[r2SCAN] Bi14MoO24 (space group P1): strongest Raman line = 143 cm-1, strongest Raman line percent of area = 30, strongest Raman line efficiency = 1400 ×10⁻⁹ per cm per sr, total Raman efficiency = 4600 ×10⁻⁹ per cm per sr, mean electronic permittivity = 5.18
[HSE06 with spin–orbit coupling] MgPSeS2 (space group C2/m), electrons: highest power factor over relaxation time (300 K) = 12 ×10¹⁰ W/(m K² s), highest power factor over relaxation time (600 K) = 31 ×10¹⁰ W/(m K² s), highest power factor over relaxation time (900 K) = 52 ×10¹⁰ W/(m K² s)